Computed values

When the etch step (*Si)3SiI + HI(g) → (*Si)2SiI2 + *SiH (HI breaking the Si-Si back bond) on (111) surface of silicon with every outermost atom terminated by a single hydrogen atom (1.15 nm² slab model) is calculated with r2SCAN+rVV10, the bond length d_Si–I in the product for the bond formed in the reaction is 2.50 Å and the bond length d_Si–H in the product for the bond formed in the reaction is 1.51 Å.